Simulation summary

According to DFT-r2SCAN, TlCd(NO2)3 (space group R3) has a G of 14.4 GPa, an elastic modulus of 38.3 GPa, a Poisson's coefficient ν of 0.33, a D_calc of 4.93 g/cm³, a K of 36.8 GPa and a universal anisotropy of 0.74.